[HSE06] SrAsH [P21/m], neutral Sr vacancy, 48-atom cell, from the pure elements (remark: doubtful: it includes the strain energy of another functional's geometry): E_form = 5.50 eV
[GGA-PBEsol] Sr2ZnGa4Ge3 [P-4m2], neutral Ge vacancy (4-fold site), 40-atom cell, from the pure elements: E_form = 0.37 eV
[HSE06] In3PAsSb [P-4m2], neutral In-on-As antisite, 24-atom cell, from the pure elements (remark: doubtful: it includes the strain energy of another functional's geometry): E_form = 2.40 eV
[LDA] InGaAl4As6 [P3m1], point defect Vac_As (q = 0) (site 3 of 6), 48-atom supercell, elemental reference states (remark: doubtful: it includes the strain energy of another functional's geometry): E_form = 3.91 eV
[optB88-vdW] Ca2Ir3O8 [R-3m], neutral Ca interstitial, 26-atom cell, from the pure elements (remark: doubtful: it includes the strain energy of another functional's geometry): E_form = -2.81 eV
[r2SCAN+D3(BJ)+SOC] PtSiSb [Pbca], neutral Pt-on-Si antisite, 24-atom cell, from the pure elements (remark: doubtful: it includes the strain energy of another functional's geometry): E_form = 2.07 eV
[HSE06] HfIn2 [P4/mmm], point defect C_i (q = 0), supercell size: 24 atoms, chemical potential limit: Hf-rich (remark: doubtful: it includes the strain energy of another functional's geometry): E_form = -0.34 eV
[HSE06] Cs2Sr2AsSb [P4mm], point defect Sr_Cs (q = 0) (14-fold site), 24-atom supercell, elemental reference states (remark: doubtful: it includes the strain energy of another functional's geometry): E_form = 0.92 eV
[HSE06] Mo2C [Pnnm], point defect Vac_C (q = 0), supercell size: 24 atoms, chemical potential limit: Mo-rich (remark: doubtful: it includes the strain energy of another functional's geometry): E_form = 0.96 eV
[r²SCAN] Ag3ZnAl6 [P-3m1], point defect Ag_Zn (q = 0), 40-atom supercell, elemental reference states: E_form = -0.15 eV
[HSE06] Lu5Ga3O [Fmmm], neutral Ga vacancy (14-fold site), 36-atom cell, from the pure elements (remark: doubtful: it includes the strain energy of another functional's geometry): E_form = 3.77 eV
[r2SCAN+rVV10] Mo3Ni2N [P4132], neutral C interstitial, 24-atom cell, from the pure elements (remark: doubtful: it includes the strain energy of another functional's geometry): E_form = 1.80 eV
[MACE-MPA-0 (machine-learned potential)] Al2NP [P3m1], point defect Vac_N (q = 0) (site 1 of 2), 32-atom supercell, elemental reference states: E_form = 4.50 eV
[GGA-PBEsol] In5AlN2As4 [P3m1], neutral N vacancy (4-fold site), 36-atom cell, from the pure elements: E_form = -0.42 eV
[HSE06] Sn4Bi2P [R-3m], point defect Sn_i (q = 0), 28-atom supercell, elemental reference states (remark: doubtful: it includes the strain energy of another functional's geometry): E_form = 1.06 eV
[r²SCAN] Mg3NiIn3Ge2 [P31m], point defect Vac_In (q = 0), 27-atom supercell, elemental reference states (remark: doubtful): E_form = 1.02 eV
[HSE06] Ga3B2P5 [R3m], point defect Vac_B (q = 0) (site 2 of 2), 30-atom supercell, elemental reference states (remark: doubtful: it includes the strain energy of another functional's geometry): E_form = 2.17 eV
[SCAN+rVV10] BeZn3SeTe3 [Cm], point defect Vac_Se (q = 0), 32-atom supercell, elemental reference states (remark: doubtful: it includes the strain energy of another functional's geometry): E_form = 3.80 eV
[SevenNet-l3i5 (machine-learned potential)] In6NP5 [P3m1], neutral O interstitial, 36-atom cell, from the pure elements: E_form = -0.81 eV
[LDA] PbBiO2F [P21/m], point defect Vac_F (q = 0), 30-atom supercell, elemental reference states (remark: doubtful: it includes the strain energy of another functional's geometry): E_form = 4.59 eV
[HSE06] LaAgCuGe2 [I-4m2], point defect Vac_La (q = 0), 25-atom supercell, elemental reference states (remark: doubtful: it includes the strain energy of another functional's geometry): E_form = 4.91 eV
[HSE06] Ti3Ta2Nb2N7 [Cm], point defect Vac_Ta (q = 0) (site 1 of 2), 42-atom supercell, elemental reference states (remark: doubtful: it includes the strain energy of another functional's geometry): E_form = 2.81 eV
[r2SCAN+rVV10] Hf2TaS2Se4 [P3m1], neutral Ta vacancy, 36-atom cell, from the pure elements (remark: doubtful: it includes the strain energy of another functional's geometry): E_form = 3.18 eV
[rSCAN] Ga4Al4P5As3 [Pmm2], point defect As_i (q = 0), 32-atom supercell, elemental reference states (remark: doubtful: it includes the strain energy of another functional's geometry): E_form = 3.76 eV
[r2SCAN+rVV10] Sn4GeSi9 [Cm], point defect Vac_Sn (q = 0) (site 4 of 4), 42-atom supercell, elemental reference states (remark: doubtful: a label or description may not fit the structure that was computed): E_form = 1.85 eV
[r²SCAN] Ta5W6Mo [Immm], point defect Vac_W (q = 0) (next to 2 Mo and 6 Ta), 24-atom supercell, elemental reference states: E_form = 3.60 eV
[r²SCAN] La7Bi2SbN2 [I4/mmm], neutral La vacancy (site 3 of 3), 24-atom cell, from the pure elements: E_form = 1.34 eV
[rVV10] RuBr3 [P63/mcm], point defect Cu_i (q = 0), supercell size: 24 atoms, chemical potential limit: Ru-rich: E_form = 0.29 eV
[GGA-PBEsol] CdZn2SSe2 [I-4m2], neutral H interstitial, 30-atom cell, from the pure elements: E_form = 1.88 eV
[MACE-MPA-0 (machine-learned potential)] CaFe4Sb12 [Im-3], neutral Ca interstitial, 34-atom cell, from the pure elements: E_form = 0.69 eV
[r²SCAN] Pt4Sn [C2/c], point defect Pt_Sn (q = 0), supercell size: 30 atoms, chemical potential limit: Pt-rich: E_form = 0.54 eV
[GGA-PBEsol] SrIrSi [P4/nmm], point defect Vac_Sr (q = 0), 24-atom supercell, elemental reference states: E_form = 2.50 eV